Simulation summary

Compound & Case & Functional & Remark & Electron affinity χ [eV] \\
\hline
AsS$_{2}$ & neutral S monovacancy (VS) (next to 2 As) in a sheet, supercell size: 30 atoms & r²SCAN & doubtful & 3.8 \\